{"compound": "adsorbed NO on the Mo–Si-terminated t-MoSi₂(110) surface (t = tetragonal)", "method": "rev-vdW-DF2", "remark": "some starts fell apart, so it may be short-lived", "ΔZPVE on adsorption [eV]": 0.05, "q_ads (Bader) [e]": -1.90, "work function change upon adsorption at one adsorbate per 1.25 nm² [eV]": 0.24, "wavenumber of the stiffest harmonic adsorbate mode [cm^-1]": 624}